Calculated properties

Calculations on an O atom (bonded to C, and to Ti of the surface) of intact adsorbed acetic acid on bare anatase-phase TiO₂ (101) substrate (coverage 0.86 per nm²) with HSE06 ΔSCF on r²SCAN+rVV10 geometries yield an O 1s binding energy (referenced to the vacuum level of the adsorbate-free surface, calibrated to one measured line) of 537.97 eV and an E_B(O 1s) − E_B(substrate O 1s) of 2.32 eV.
With ωB97M-V//ωB97X-D3(BJ), we obtain for the gas-phase ion-pair formation e⁻ + GaCl(NMe2) → GaCl⁻ + NMe2⁺ (rearranged) + e⁻ (remark: not checked against measurements) a thermochemical threshold at 0 K of 6.33 eV.
Calculations on hexafluorobutadiene adsorbed on a free monolayer of WS2 (coverage 0.72 per nm², intact) with rev-vdW-DF2//r²SCAN+rVV10 (remark: not checked against measurements) yield an adsorption energy, defined as E(adsorbate/surface) − E(surface) − E(free adsorbate) of -0.37 eV.
Calculations on CH3C(CH2)CH3 adsorbed on Hf/N-terminated HfN(100) with optB88-vdW//rev-vdW-DF2 (remark: the same calculation in rev-vdW-DF2 missed its lab check on binding energies) yield an adsorption Gibbs free energy ΔG_ads(T, p) at T = 200 °C and p = 10 Pa, harmonic approximation of 0.10 eV, an adsorption Gibbs free energy ΔG_ads(T, p) at T = 300 °C and p = 10 Pa, harmonic approximation of 0.36 eV and an adsorption Gibbs free energy ΔG_ads(T, p) at T = 400 °C and p = 10 Pa, harmonic approximation of 0.62 eV.
Calculations on a 4-atom Au cluster on bare InP(110) (unreacted with the surface) with HSE06+D3(BJ)//r²SCAN+rVV10 (remark: the same calculation in r2SCAN+rVV10 missed its lab check; rests on an intact structure that is metastable against reacting with the surface; the flat form isn't level) yield a ΔE(upright or heaped − flat-lying) of 0.76 eV.
Calculations on the reaction Zr(NMe3)* + 4 F* → ZrF4(NMe3)(g) at the added Zr atom (originally bonded to 6 F) on β-ZrF4(100) with one added ZrF4 unit (1.54 nm² cell) with HSE06-D3(BJ)//r²SCAN+rVV10 (remark: not checked against measurements) yield an E_des of the etch product of 1.97 eV.
With HSE06 on r²SCAN geometries, we obtain for a Zn atom (neighbours O at 1.92, 1.95, 2.05 and 2.15 Å; nearest metal Ga at 2.95 Å; 5.34 Å from the defect) at an O vacancy holding one H (charge 0; as H on metal; the missing O was bonded to 3 Ga; nearest metals Ga at 2.2 Å, Ga at 2.3 Å, Ga at 2.4 Å, Ga at 2.7 Å and Zn at 3.0 Å) in non-crystalline Ga-Zn oxide of metal composition Ga:Zn = 2:1 (remark: not checked against measurements; a learned potential made the glass; the isotropic part lacks core polarization; this form is never the stable one in HSE06) a zinc-67 isotropic hyperfine constant of 5.7 MHz, a principal value of A(⁶⁷Zn) with the smallest magnitude of 5.4 MHz, a ⁶⁷Zn hyperfine principal value (intermediate in magnitude) of 5.5 MHz and a principal ⁶⁷Zn hyperfine coupling constant of largest magnitude of 6.1 MHz.
With transition-state theory on PBEsol with r²SCAN+rVV10's prefactor, we obtain for Ge/W(100) (single adatom) (remark: the same calculation in r2SCAN+rVV10 missed its lab check on barriers) a k_hop per path along the easiest direction (T = 25 °C) of 9.5e-17 s⁻¹, a k_hop per path along the easiest direction (T = 100 °C) of 5.8e-11 s⁻¹, a k_hop per path along the easiest direction (T = 250 °C) of 0.00023 s⁻¹ and a k_hop per path along the easiest direction (T = 400 °C) of 1.0 s⁻¹.
Calculations on Cl at the Σ5 (210)[001] symmetric tilt grain boundary in fcc Au (substituting on the most compressed Au site, one solute atom per 0.76 nm²) with r2SCAN (remark: this method missed its lab check) yield an E_seg relative to a substitutional site in bulk Au (negative if bound) of -0.06 eV.
Calculations on Cd incorporated on the N sublattice in VN (P-6m2) with PBEsol on r²SCAN geometries (remark: not checked against measurements; a structure wasn't relaxed in its final electronic state) yield an E_sol(Cd) vs. bulk Cd and N₂ of 13.26 eV.
Calculations on one triplet O2 molecule in amorphous TiSi2O6 (at one cell's bottleneck, in a ring of 2 Ti, 4 Si and 6 O atoms, centred 1.97 Å from the nearest atom of the undisturbed glass, closest contact O to O 2.52 Å) with transition-state theory on r²SCAN+rVV10 (remark: not checked against measurements; a learned potential made the glass; the search can miss sites where the gas takes an electron or reacts; uncertain by an order of magnitude or more; a real film may be far more permeable) yield a decadic logarithm of the gas permeability coefficient in mol·m⁻¹·s⁻¹·Pa⁻¹ for that cell at infinite dilution and 25 °C of -27.8, a decadic logarithm of the gas permeability coefficient in mol·m⁻¹·s⁻¹·Pa⁻¹ for that cell at infinite dilution and 200 °C of -23.2, a decadic logarithm of the gas permeability coefficient in mol·m⁻¹·s⁻¹·Pa⁻¹ for that cell at infinite dilution and 400 °C of -20.8 and a decadic logarithm of the gas permeability coefficient in mol·m⁻¹·s⁻¹·Pa⁻¹ for that cell at infinite dilution and 900 °C of -18.3.
Calculations on the second transition state in the aqueous cleavage of the Si-O bond of Si(NH2)(OH)2-OSiH3 (a cluster model of silicon oxynitride) by water (helped by NH3) (3 further explicit waters, etchant at 1 mol/L, associative path; at this point: Si-O breaks) with ωB97M-V/SMD//B3LYP-D4 yield a WBI of the Si–O bond to the leaving group of 0.19, an IAO charge on the central Si atom of 1.83 e and a leaving O atom charge (IAO) of -1.02 e.
With PBEsol, we obtain for Hf₀.₅Zr₀.₅O₂ + 3.12 at.% Ba + 6.25 at.% Ta (cation basis), orthorhombic Pbca, antipolar (stress-free, one quasi-random Zr15Hf14Ta2BaO64 cell) (remark: not checked against measurements) a shortest pseudocubic lattice parameter of 5.022 Å, an intermediate pseudocubic lattice parameter of 5.077 Å and a longest pseudocubic axis of 5.248 Å.
With LDA on r²SCAN+rVV10 geometries, we obtain for a short-circuited Rh(111)/Hf₀.₅Zr₀.₅O₂(111)/Rh(111) capacitor with the film in the ferroelectric Pca2_1 phase (6 cation planes thick, ordered alloy, fcc Rh strained to fit the film, abrupt single-domain model, polarization counted from cubic fluorite, with 1/2 O removed and 1/2 N added for each outermost cation at its top interface, polarized away from the top interface) (remark: the same calculation in HSE06 missed its lab check) an n-type SBH (polarization away from the interface) of 1.57 eV, an electron Schottky barrier height with polarization pointing toward the interface of 1.84 eV, a Φ_p (P pointing away from the interface) of 2.40 eV and a φ_Bp at the interface where P points from the film into the electrode of 2.13 eV.
Calculations on an O atom (bonded to 1 In and 2 Ga at 1.85 to 2.20 Å) in amorphous InGaZnO_x (In/Ga/Zn molar ratio 1/2/1) (defect-free, quenched sample 8) with LAK on r²SCAN geometries (remark: such values missed their lab check; a learned potential made the glass) yield a nuclear quadrupole coupling constant C_Q of ¹⁷O of 5.68 MHz.
Calculations on polar orthorhombic (Pca21) HfO2 with Y on 3.12% of the cation sites and H on 1.56% of the anion sites (stress-free, one quasi-random Hf31YO63H cell, uniform polarization reversal with oxygen crossing the cation planes, through Pbcm) with PBEsol (remark: the same calculation in r2SCAN+rVV10 missed its lab check; real films switch at far lower fields) yield an intrinsic E_c from the steepest slope of the path (forward) of 17.5 MV/cm and a backward intrinsic coercive field (maximum-slope estimate from the switching path) of 17.6 MV/cm.
Calculations on the reaction Zr-O + H2 → Zr-H + H-O of one molecule with one Zr-O bond in non-crystalline Zr₂Al₂O₇ (at one 2.16 Å bond picked as typical, with the attacked Zr bonded to 6 O, and the leaving O to 1 Al and 2 Zr at angles of 117° and 125° to the bond) with transition-state theory on r²SCAN+rVV10 (remark: not checked against measurements; a learned potential made the glass; other bonds change too; may be several orders of magnitude too high; the search is unsure in glasses with a metal; the attacked bond doesn't fully break; no tunnelling or back reaction) yield a common logarithm of the rate constant in s⁻¹ at T = 25 °C, given a molecule neighboring the bond of -14.1 and a reaction rate per bond at 25 °C in equilibrium with a gas reservoir at 1 bar (log10 of the value in s⁻¹) of -36.8.
With HSE06, we obtain for a Ga-on-As antisite defect paired with the H interstitial in GaAs (in its lowest form at each charge) (remark: the spin is unsure) a hydrostatic strain-induced shift in formation energy for charge state q = +1 at ΔV/V = -1.5%, with E_F at the valence band maximum of 106 meV, a hydrostatic strain-induced shift in formation energy for charge state q = +1 at ΔV/V = +1.5%, with E_F at the valence band maximum of -109 meV, a formation energy shift for q = +1 at E_F = E_V under -2% in-plane biaxial strain on (001), energetically preferred orientation of 175 meV, a formation energy shift for q = +1 at E_F = E_V under +2% in-plane biaxial strain on (001), energetically preferred orientation of -75 meV, a formation enthalpy change of the defect in charge state +1 with uniaxial loading along [110] to -1% strain, preferred orientation, Fermi energy at the valence-band edge of 37 meV and a formation enthalpy change of the defect in charge state +1 with uniaxial loading along [110] to +1% strain, preferred orientation, Fermi energy at the valence-band edge of -40 meV.
Calculations on gaseous RuH(CO)3 (name: tricarbonylhydridoruthenium) with binary-encounter-Bethe (BEB) theory on G0W0 levels//ωB97X-D3(BJ) (remark: not checked against measurements) yield a total cross section for ionization by electron impact at 70 eV of 15.3 Å², a total cross section for ionization by electron impact at 100 eV of 15.4 Å², a total cross section for ionization by electron impact at 200 eV of 12.9 Å², a total cross section for ionization by electron impact at 500 eV of 7.93 Å² and a total cross section for ionization by electron impact at 1000 eV of 4.90 Å².
With transition-state theory with Eckart tunneling on ωB97M-V//ωB97X-D3(BJ), we obtain for the ligand redistribution SiH₂(CH₃)₂(g) + BH₃(g) → SiH₃CH₃(g) + BH₂CH₃(g) (remark: not checked against measurements) a log10 of the bimolecular rate constant in cm³/(molecule·s) at 100 °C (high-pressure limit) of -20.9, a log10 of the bimolecular rate constant in cm³/(molecule·s) at 200 °C (high-pressure limit) of -19.3, a log10 of the bimolecular rate constant in cm³/(molecule·s) at 300 °C (high-pressure limit) of -18.3 and a log10 of the bimolecular rate constant in cm³/(molecule·s) at 400 °C (high-pressure limit) of -17.5.
Calculations on AsH₃ adsorbed on a bare In₀.₅Ga₀.₅As(110) slab (coverage 0.69 per nm², intact) with ωB97M-V//r²SCAN+rVV10 (remark: the same calculation in r2SCAN+rVV10 missed its lab check; the alloy is an ordered stand-in) yield an adsorption energy, defined as E(adsorbate/surface) − E(surface) − E(free adsorbate) of -0.64 eV.
Calculations on a surface Si atom (bonded to H and 3 N; 0.2 Å below the adsorbate-free surface's top heavy atom) beside reacted SiH2(NHtBu)2 (split into C8H19N2Si (on N and Si), H (on Si) and 2 × H (on N)) on bare β-Si3N4(0001) (coverage 0.67 per nm²) with r²SCAN on r²SCAN+rVV10 geometries (remark: the surface is metastable, as it has a lower form; other products may be lower) yield a Bader charge on Si in the ground state of 2.97 e and a Bader charge of Si with the core hole (hole charge included) of 2.75 e.
Calculations on tetragonal (P42/nmc) ZrO2 with Sr on 3.12% of the cation sites, compensating vacancies on 1.56% of the O sites and uncompensated vacancies on 1.56% of the O sites (stress-free, one quasi-random Zr31SrO62 cell) with r2SCAN (remark: the same calculation in r2SCAN+rVV10 missed its lab check) yield an average low-frequency dielectric constant at constant strain of 58.6, a minimum principal value of the static relative permittivity tensor at fixed strain of 21.4, an intermediate principal value of the clamped static dielectric tensor of 73.2 and an ε_max^S (static, largest principal value) of 81.1.
Calculations on the recoil ejection of HfF from the surface of rearranged form of amorphous HfO2 with F, then modified (added HF: 1.7 per nm²) (kick along the outward normal to the group HfF as a whole, which has 4 Hf-F and 1 Hf-O bonds to the surface and whose Hf lies 1.84 Å below the highest atom, 1.19 nm² cell at 0 K, one trajectory after a recoil of 12.23 eV, the departing fragment being the kicked atoms with any ligands that hung on them, less any that have broken away) with r²SCAN molecular dynamics (remark: may be off, as the trajectory didn't conserve energy well; a learned potential made the glass) yield a force opposing the fragment's departure at 191.8 fs of 3.99 eV/Å, a force opposing the fragment's departure at 250.3 fs of 1.59 eV/Å, a force opposing the fragment's departure at 305.8 fs of 3.42 eV/Å and a force opposing the fragment's departure at 368.8 fs of 2.59 eV/Å.
With LDA, we obtain for Al₀.₇₅Sc₀.₂₅N with dual cation substitution by Mg (2.08%) and Si (2.08%) in the layered-hexagonal (h-BN-type) phase, layers held planar (stress-free, one quasi-random Al34Sc12SiMgN48 cell) (remark: not checked against measurements) a lattice parameter a of 3.378 Å and a c of 4.195 Å.
With HSE06, we obtain for Ca on Al's site next to a vacancy of N in wurtzite AlN (P63mc) (net spin 0 μB at charge 0 and 1 μB at charge -1) (remark: such energies were too low in their lab check) a vertical emission energy for radiative electron capture at charge state 0 of 0.19 eV, an E_opt (vertical), electron photoionization to the conduction band from charge -1 of 1.80 eV, a vertical emission energy for radiative capture of a hole by the defect in charge state -1 of 3.79 eV and an E_abs for hole photoemission to the valence band from q = 0 (vertical) of 5.40 eV.
With r²SCAN ΔSCF on r²SCAN+rVV10 geometries, we obtain for a surface Co atom (bonded to H and 9 Co, and to Ge of the adsorbate; 0.1 Å above the adsorbate-free surface's top heavy atom; one of 2 alike) beside the adsorbed product of the step GeH4 → GeH3* + H* on clean Co(0001) (coverage 1.19 per nm²) (remark: its lab check passed, but had no case like this; its calibration, in a metal, may not carry over; the product may have lower forms; about the mean of a spin-split line) a binding energy of the Co 2p3/2 photoemission line (zero at the Fermi level, calibrated using one measured line) of 778.40 eV.
Calculations on the third transition state in the aqueous cleavage of the Si-N bond of Si(OH)3-NHSi(OH)3 (a cluster model of silicon nitride) by HF2⁻ with NH4⁺ (3 further explicit waters, etchant at 1 mol/L, its parts already together, associative path; at this point: Si-N breaks) with B3LYP-D4/C-PCM yield a Si–N(leaving group) distance of 2.401 Å and an absolute value of the imaginary frequency of 157 cm⁻¹.
Calculations on substitutional Mn on an Si site at the coincidence interface between tetragonal MoSi₂(110) and O-terminated α-quartz SiO₂(0001) (substituting for Si 0.2 Å from the interface plane, towards the SiO2, one solute atom per 1.59 nm², matched at 9:7 surface cells, rotated by 19°, SiO2 strained by 4.4% and 4%) with r2SCAN (remark: not checked against measurements; an idealized interface, with no sites tried inside the SiO2; the partner has distorted) yield a ΔE_seg from a substitutional site in bulk MoSi₂ (negative = attractive) of -0.93 eV.
Calculations on F on O's site next to N on O's site in ZrSiO4 (I41/amd) (charge -1, spin 1/2, about Cs symmetry, nucleus: F with 1 Si at 1.67 Å and 2 Zr at 2.26 to 2.57 Å, part of the defect, 2.26 Å from the atom with the most spin) with HSE06 (remark: this charge is never the stable one; in a test radical the isotropic part was over 25% off the all-electron value) yield a ¹⁹F isotropic hfc constant of -11.8 MHz and an anisotropic hf coupling A_aniso of ¹⁹F (A∥ = A_iso + 2A_aniso) of 16.2 MHz.
With r2SCAN, we obtain for interstitial H in amorphous In-Sc-O with an In/Sc atomic ratio of 5/1 (charge -1, with H bonded to In at 1.99 Å, In at 2.05 Å, In at 2.17 Å, and 2.52 Å from the nearest O) (remark: a learned potential made the glass; this method's wavenumbers just missed their lab check) a harmonic ν_max of H of 1184 cm⁻¹ and a Bader charge of H of -0.50 e.
Calculations on the surface reaction PtI(ads) → Pt(ads) + I(ads) on Pt(111) with rev-vdW-DF2 yield a Pt-I bond length in the transition state (breaking bond) of 3.77 Å, a transition-state imaginary-mode wavenumber with immobile slab atoms, sign dropped of 24 cm⁻¹, a net charge on the adsorbate at the saddle point (Bader partitioning) of 0.04 e and a zero-point vibrational energy correction to the forward reaction barrier of -0.01 eV.